Computed values

CdMgO$_2$ (R-3m, #166), +2.4% (0001) biaxial strain
functional: r2SCAN meta-GGA
lattice strain perpendicular to the (0001) planes: -1.613 %

Lu2AsBi (R-3m), +2.4% biaxial strain in the (0001) plane
functional: r2SCAN meta-GGA
lattice strain perpendicular to the (0001) planes: -1.871 %

Al$_2$SrC$_2$ (P-3m1, #164), +0.8% (0001) biaxial strain
functional: r2SCAN meta-GGA
lattice strain perpendicular to the (0001) planes: -0.282 %

rhombohedral graphite (C) (R-3m, #166), -0.8% (0001) biaxial strain
functional: r²SCAN+rVV10
lattice strain perpendicular to the (0001) planes: -0.207 %

Lu2PbI2 (R-3m), -1.5% biaxial strain in the (0001) plane
functional: r²SCAN+D3(BJ)
lattice strain perpendicular to the (0001) planes: 1.032 %

Al$_2$PSb (P3m1, #156), +2% (0001) biaxial strain
functional: r2SCAN meta-GGA
lattice strain perpendicular to the (0001) planes: -0.820 %

MoTiGeC$_3$ (P3m1, #156), +1.6% (0001) biaxial strain
functional: r2SCAN meta-GGA
lattice strain perpendicular to the (0001) planes: -1.428 %

CaZrN2 (R-3m), +1% biaxial strain in the (0001) plane
functional: r2SCAN meta-GGA
lattice strain perpendicular to the (0001) planes: -0.414 %

Al2NP (P3m1), +1% biaxial strain in the (0001) plane
functional: r2SCAN meta-GGA
lattice strain perpendicular to the (0001) planes: -0.642 %

δ-AuSn (P63/mmc), +1.2% biaxial strain in the (0001) plane
functional: r2SCAN meta-GGA
lattice strain perpendicular to the (0001) planes: -0.719 %

MoNiO$_3$ (R-3, #148), +1% (0001) biaxial strain
functional: r2SCAN meta-GGA
lattice strain perpendicular to the (0001) planes: -0.922 %

Ni$_5$Pt (P-6m2, #187), +0.75% (0001) biaxial strain
functional: GGA-PBEsol
lattice strain perpendicular to the (0001) planes: -0.655 %

wurtzite AlSb, -2.25% (0001) biaxial strain
functional: r2SCAN meta-GGA
lattice strain perpendicular to the (0001) planes: 1.031 %

LaCoPoO6 (P312), +4.5% biaxial strain in the (0001) plane
functional: r2SCAN meta-GGA
lattice strain perpendicular to the (0001) planes: -4.839 %

Ir4P4Te3S (R3), -3% biaxial strain in the (0001) plane
functional: HSE06 hybrid DFT
lattice strain perpendicular to the (0001) planes: 2.217 %

Sb2S2Te (R-3m), +1.5% biaxial strain in the (0001) plane
functional: r²SCAN+D3(BJ)
lattice strain perpendicular to the (0001) planes: -1.613 %